When ZnAgPd₆ (P4/mmm, #123) is calculated with r²SCAN, the average Pd Bader charge is -0.13 e, the average Ag Bader charge is 0.16 e and the average Zn Bader charge is 0.59 e.
When SrCu2Ag (R3m) is calculated with r²SCAN, the lightness (L*) is 81, the CIELAB red-green coordinate a* is 3, the b* coordinate in CIELAB colour space is 6 and the chroma C* is 7.
When Ba2MnP2 (Ibam) is calculated with r²SCAN, the Néel point is 88 K.
When ZrMg₄Sc₅ (P4/mmm, #123) is calculated with r²SCAN, the net magnetic moment μ is 0.00 μ_B/atom.